DFT results

PtIrGeSi [No. 6], biaxially strained by +1.5% in the (010) plane / rev-vdW-DF2 / density of states within about 0.2 eV of the Fermi level 0.189 states/eV per atom / energy relative to the unstrained cell 6.140 meV/atom / mean in-plane stress, positive in tension 4.067 GPa
InScN2 [No. 164] / r²SCAN+rVV10 / bulk modulus 162 GPa